First-principles data

According to r2SCAN meta-GGA, Ca3TeO6 in R-3 has a phonon contribution to the Helmholtz free energy (T = 50 K) of 64 meV atom⁻¹, a phonon contribution to the Helmholtz free energy (T = 100 K) of 63 meV atom⁻¹, a phonon contribution to the Helmholtz free energy (T = 200 K) of 53 meV atom⁻¹, a phonon contribution to the Helmholtz free energy (T = 298 K) of 37 meV atom⁻¹, a phonon contribution to the Helmholtz free energy (T = 600 K) of -52 meV atom⁻¹ and a phonon contribution to the Helmholtz free energy (T = 1000 K) of -224 meV atom⁻¹.